IGZO (InGaZnO4) (P2/m), hydrogen interstitial next to a missing indium atom (H_i–v_In), Ga and Zn ordered in rows, charge -1, spin 1/2, on the In site with 6 O at a mean 2.19 Å, about Cs symmetry by HSE06 → net spin magnetization summed over all Ga sites 0.00 electrons, net spin magnetization summed over all H sites 0.00 electrons, net spin magnetization summed over all In sites -0.01 electrons, net spin magnetization summed over all O sites 1.01 electrons, net spin magnetization summed over all Zn sites 0.01 electrons
bixbyite indium(III) oxide (Ia-3), nitrogen substituting for oxygen (N_O), in its lowest form at each charge by r2SCAN (remark: the supercell may bias an open shell's anisotropy; not checked against measurements) → algebraically smallest eigenvalue of Pij, the elastic dipole tensor, in the 0 charge state (positive if the crystal expands) 1.3 eV, median of the three elastic dipole tensor eigenvalues for the defect with charge 0 (positive when the crystal tends to expand) 1.9 eV, largest eigenvalue of the defect force-dipole tensor at charge 0 (positive when the defect expands the lattice) 4.3 eV
vacuum-separated Hf0.5Zr0.5O2 (001) slab containing 8 cation layers and constructed from the monoclinic structure (space group P21/c), Hf and Zr in alternate planes, in-plane lattice relaxed, with areas as cut, bare by r2SCAN+rVV10 (remark: not checked against measurements) → mean d(M–O_2c) on the higher-E_vac face 2.01 Å, Bader charge averaged over O atoms bound to 2 cations on the face of higher vacuum level -1.26 e, mean d(M–O_3c) on the higher-E_vac face 2.07 Å, Bader charge averaged over O atoms bound to 3 cations on the face of higher vacuum level -1.30 e, mean d(M–O_4c) on the higher-E_vac face 2.22 Å, Bader charge averaged over O atoms bound to 4 cations on the face of higher vacuum level -1.38 e
H/Ge(110), reaction SiHCl3(g) + H* → SiHCl2* + HCl(g) (exchange with a surface group; the two bonds swap partners) at a surface Ge atom, 1.36 nm² cell by ωB97M-V//r2SCAN+rVV10 (remark: not checked against measurements) → binding energy before reaction (negative if bound) -0.32 eV, reaction energy from separated reactants to separated products 0.62 eV, ΔE_rxn from the separated reactants to the adsorbed products, prior to desorption 0.39 eV, E_des of the gaseous product 0.23 eV
Cu2O(100) with bridging OH at an areal density of 5.6/nm², standing in for copper's native oxide, tetraisopropoxohafnium adsorbed, 1.43 nm² cell by r2SCAN+rVV10 (remark: crowded by its periodic images; includes a rearrangement of the surface) → minimum interatomic distance between Hf of the adsorbed molecule and O of the substrate surface 2.13 Å, minimum interatomic distance between O of the adsorbed molecule and Cu of the substrate surface 1.88 Å, minimum interatomic distance between O of the adsorbed molecule and H of the substrate surface 1.84 Å, maximum adsorption-induced Hf–O bond stretching in the molecule 13 %, net Bader charge of the adsorbed molecule 0.03 e
dissociation of Mo(NH3)(CO)3* into Mo(CO)3* and NH3* on Mo/N-terminated β-Mo2N(001) by harmonic transition-state theory on RPBE//rev-vdW-DF2 → log10 of the forward rate coefficient in s⁻¹ at 200 °C 6.3, log10 of the forward rate coefficient in s⁻¹ at 300 °C 7.7, log10 of the forward rate coefficient in s⁻¹ at 400 °C 8.7
ZrO2 in the polar orthorhombic Pca2_1 phase, (111) film at -2% biaxial strain by PBEsol (remark: not checked against measurements) → theoretical VBM–CBM gap 3.90 eV
gas-phase dissociative ionization e⁻ + RhCp(PF3) → RhCp + PF3⁺ + 2 e⁻ by PBE0-D3(BJ)//ωB97X-D3(BJ) (remark: not checked against measurements; a ground state's spin is unsure) → thermodynamic threshold energy at 0 K 13.11 eV
reaction H2O2 + Zn(OH)(OSn(OH)3)(H2O)2 → Sn(OH)3(OOH) + Zn(OH)2(H2O)2 in water, undissociated molecules at 1 mol/L in pure water, no explicit solvent by DLPNO-CCSD(T)/CBS//B3LYP-D4 plus ωB97M-V/SMD solvation (remark: checked against only a few measurements) → reaction free energy at 25 °C 19.5 kJ mol⁻¹
SiI4(a) → SiI3(a) + I(a) on CoSi(100)-Co/Si by harmonic transition-state theory on rev-vdW-DF2 (remark: this method missed its lab check on barriers; an adsorbate has partly split; further bonds break past the saddle) → log10 of the forward rate coefficient in s⁻¹ at 200 °C 12.4, log10 of the forward rate coefficient in s⁻¹ at 300 °C 12.5, log10 of the forward rate coefficient in s⁻¹ at 400 °C 12.5
scission of surface-bound Al(CH3)2Br into surface-bound Al(CH3)Br and CH3 on W(110) by harmonic transition-state theory on optB88-vdW//rev-vdW-DF2 (remark: the same calculation in rev-vdW-DF2 missed its lab check on barriers; a bond is so stretched that an adsorbate may be little more than its pieces; no saddle, as the path falls straight to the products; a reactant or product has no intact minimum) → log10 of the backward rate constant in site⁻¹ s⁻¹ at 300 °C and unit coverages 8.5
hydroxylated wurtzite ZnO(0001), with 5.6 bridging OH per nm², reaction HfCl4 → HfCl3* + Cl*, 1.08 nm² cell by r2SCAN+rVV10 (remark: not checked against measurements; the polar slab has an unscreened field) → E(adsorbed products) − E(separated reactants) -3.53 eV
the aqueous reaction Si(OH)3(N(CH3)2) + H2O → CH3(NHCH3) + Si(OH)4, undissociated molecules at 1 mol/L in pure water, no explicit solvent by r2SCAN-D4/SMD//B3LYP-D4 (remark: checked against only a few measurements) → reaction free energy at 25 °C -66.4 kJ mol⁻¹
conversion of Zn(C2H5)* + H* to Zn* + C2H6* over the cobalt (0001) surface by rev-vdW-DF2 (remark: this method missed its lab check) → barrier height from the separately adsorbed reactants 1.53 eV
amorphous In-Ga-Zn oxide (In:Ga:Zn = 1:1:4), O atom (bonded to 1 In, 1 Ga and 1 Zn; 2.80 Å from the defect) at interstitial H (charge -1; as H on metal; nearest metals Zn at 1.6 Å, Zn at 1.7 Å, Zn at 2.9 Å, Ga at 3.2 Å and In at 3.5 Å) by LAK on r2SCAN geometries (remark: such values missed their lab check; a learned potential made the glass; usually not the lowest form at this charge; includes a lasting rearrangement of the glass) → ¹⁷O QCC (C_Q) 3.54 MHz
amorphous Ta2O5 film surface with an areal OH density of 4.7/nm², reaction HfCp2Cl2 → HfC10H10Cl* + Cl* (HfCp2Cl2 = dichlorobis(cyclopentadienyl)hafnium), 1.27 nm² cell, gas at 10 Pa by transition-state theory on optB88-vdW//r2SCAN+rVV10 (remark: r2SCAN+rVV10 missed its lab check on sticking probabilities; one patch of a glass that a learned potential made; the slab has a lower form; with estimated vibrations) → log10(k/s⁻¹) from the adsorbed state at 250 °C 5.2
non-polar orthorhombic (Pbcn) HfO2 with V on 12.5% of the cation sites and compensating vacancies on 3.12% of the cation sites, stress-free, one quasi-random Hf27V4O64 cell by HSE06 on r2SCAN+rVV10 geometries (remark: not checked against measurements) → theoretical VBM–CBM gap (counting any defect levels) 3.62 eV
rutile stannic oxide (P42/mnm), hydrogen interstitial (H_i), charge +1, no free-carrier scattering, 1e20 defects/cm³ by PBEsol (partly with r2SCAN force constants) + T-matrix and Boltzmann transport (remark: the same calculation in r2SCAN missed its lab check on dopants that give free carriers; the defect's scattering is probably a little low) → average inverse phonon lifetime due to defects at 1.5 THz 0.40 ns⁻¹, average inverse phonon lifetime due to defects at 2 THz 1.7 ns⁻¹, average inverse phonon lifetime due to defects at 3 THz 20 ns⁻¹, average inverse phonon lifetime due to defects at 4 THz 25 ns⁻¹, average inverse phonon lifetime due to defects at 6 THz 34 ns⁻¹, average inverse phonon lifetime due to defects at 8 THz 38 ns⁻¹
reaction Ru(acac)3(g) + 2 AlH3(N(CH3)3)(g) → Ru(s) + 2 AlH2(acac)(g) + Hacac(g) + 2 N(CH3)3(g) + 1/2 H2(g), Hacac: acetylacetone (enol), acac: acetylacetonate by ωB97M(2) with measured sublimation enthalpies (remark: the same calculation in ωB97M-V missed its lab check) → reaction enthalpy at 298 K -3.09 eV
gas-phase reaction Hf(NH2)3(NMe2) → Hf(NH2)3 + NMe2 by a collision-limit estimate on CCSD(T)//PBE0-D3(BJ) (remark: not checked against measurements; a structure keeps a stray imaginary mode) → upper bound on log10(k∞/s⁻¹) at 200 °C -24.2, upper bound on log10(k∞/s⁻¹) at 300 °C -16.7, upper bound on log10(k∞/s⁻¹) at 400 °C -11.4
ligand exchange between [SiF3(OH)2]⁻ and HF yielding [SiF4(OH)]⁻ and H2O in aqueous solution by ωB97M-V/SMD//B3LYP-D4 with no outer waters (remark: not checked against measurements, and ωB97M-V/SMD's mean absolute error on binding constants is 8.1 log units) → base-10 logarithm of the equilibrium constant at 25 °C 6.8, standard reaction free energy ΔG° at 25 °C -38.9 kJ mol⁻¹
amorphous 5:1:6 indium-gallium-zinc oxide, O atom (bonded to 2 In and 1 Zn; 3.41 Å from the defect) at interstitial H (charge -1; as a hydroxyl; nearest metals Zn at 2.3 Å, Zn at 2.4 Å, In at 2.7 Å, In at 2.7 Å and In at 3.1 Å) by r2SCAN (remark: such values missed their lab check; a learned potential made the glass; metals trap two of the electrons, and in HSE06 such forms are almost never as stable as charge +1; includes a lasting rearrangement of the glass) → ¹⁷O QCC (C_Q) 3.04 MHz, EFG asymmetry parameter η 0.60
B1-phase Al0.83Sc0.17N with Ga occupying 16.7% of cation sites, stress-free, one quasi-random Al32Sc8Ga8N48 cell by LDA (remark: the same calculation in r2SCAN+rVV10 missed its lab check) → relative energy (wurtzite phase = 0) 210.0 meV per formula unit
gas-phase ligand exchange between SiH2I2 and BH3 to form SiH3I and BH2I by ωB97M-V//ωB97X-D3(BJ) → Eckart tunnelling correction κ for the highest-energy TS at 100 °C 1, Eckart tunnelling correction κ for the highest-energy TS at 200 °C 1, Eckart tunnelling correction κ for the highest-energy TS at 300 °C 1, Eckart tunnelling correction κ for the highest-energy TS at 400 °C 1
gas-phase reaction AlF3 → AlF2 + F by a collision-limit estimate on r2SCAN-D4//PBE0-D3(BJ) (remark: not checked against measurements) → upper bound on log10(k∞/s⁻¹) at 200 °C -51.8, upper bound on log10(k∞/s⁻¹) at 300 °C -39.7, upper bound on log10(k∞/s⁻¹) at 400 °C -31.2
HfCp2Me2 adsorbed on β-Si3N4(0001) with 6.0 NH2 and 6.0 NH per nm², coverage 0.67 per nm², intact by RPBE-D3//r2SCAN+rVV10 (remark: not checked against measurements) → adsorption energy, defined as E(adsorbate/surface) − E(surface) − E(free adsorbate) -0.70 eV
NbBe3 (R-3m), r2SCAN structure by r2SCAN → ballistic-limit conductance per cross-sectional area, current crossing the (0001) plane 0.336 ×10¹⁵ S/m², ballistic-limit conductance per cross-sectional area, current crossing the (10-10) plane 0.417 ×10¹⁵ S/m², ballistic-limit conductance per cross-sectional area, current crossing the (11-20) plane 0.413 ×10¹⁵ S/m², ballistic-limit conductance per cross-sectional area, current crossing the (10-11) plane 0.415 ×10¹⁵ S/m²
Zr3Al (Pm-3m), aluminum antisite on the zirconium site (Al_Zr) by r2SCAN → point-defect relaxation volume from a 216-site supercell calculation -6.4 Å3, shortest defect–Zr distance 3.03 Å, Bader charge of the Al defect atom -0.66 e
electron-impact ion-pair formation from gas-phase GeHFCl giving GeHF⁺ and Cl⁻ by ωB97M-V//ωB97X-D3(BJ) (remark: not checked against measurements) → thermodynamic threshold energy at 0 K 8.66 eV
gas-phase reaction HfCp2Cl2 + Si(OH)(NH2)3 → Hf(OSi(NH2)3)Cp2Cl + HCl, second reactant: a molecular model of a silanol on nitride; surface modeled: silicon nitride by transition-state theory with Eckart tunneling on PW6B95-D3(BJ)//ωB97X-D3(BJ) (remark: not checked against measurements; overstated, as the saddle lies below the reactants) → log10 rate constant (cm3 molecule-1 s-1, 100 °C, high-P limit) -15.9, log10 rate constant (cm3 molecule-1 s-1, 200 °C, high-P limit) -16.0, log10 rate constant (cm3 molecule-1 s-1, 300 °C, high-P limit) -16.1, log10 rate constant (cm3 molecule-1 s-1, 400 °C, high-P limit) -16.2
an isolated pair of neutral S and La atoms, lowest electronic state found by scalar-relativistic r2SCAN → highest occupied molecular orbital energy at a separation of 0.6 Å -3.42 eV, highest occupied molecular orbital energy at a separation of 0.7 Å -3.52 eV, highest occupied molecular orbital energy at a separation of 0.8 Å -3.53 eV, highest occupied molecular orbital energy at a separation of 0.9 Å -4.31 eV, highest occupied molecular orbital energy at a separation of 1 Å -2.50 eV, highest occupied molecular orbital energy at a separation of 1.1 Å -2.22 eV
bare Mo(110), MoCl5 adsorbed on a full inhibitor layer of pentanenitrile (bound by BuCN → C5H8N* + ½ H2; 2.6 per nm²), 1.54 nm² cell by transition-state theory on optB88-vdW//r2SCAN+rVV10 (remark: not checked against measurements; with estimated vibrations) → Arrhenius parameter Ea of molecular desorption at 400 °C 1.76 eV, log10 of the molecular desorption rate constant in s⁻¹ at 250 °C 1.1, log10 of the molecular desorption rate constant in s⁻¹ at 400 °C 4.9, log10 of the molecular desorption rate constant in s⁻¹ at 550 °C 7.3